First-principles data

am-InGaZnO4, Ga atom (bonded to 4 O; to 5 O without the defect; 3.88 Å from the defect) at interstitial H (charge -1; as H on metal; nearest metals Zn at 1.7 Å, Zn at 1.8 Å, In at 2.2 Å, Zn at 2.5 Å and In at 3.2 Å)
functional: HSE06 on r2SCAN geometries
remark: such values missed their lab check; a learned potential made the glass; usually not the lowest form at this charge
⁷¹Ga quadrupolar coupling constant C_Q: -23.8 MHz